Simulation summary

[HSE06] Ag₄CuCl₅ (space group R3m), +1.6% isotropic strain within the (0001) plane: calculated Eg (direct) = 2.096 eV, energy relative to the unstrained structure = 1.044 meV atom⁻¹, average in-plane normal stress (+ tensile, − compressive) = 0.453 GPa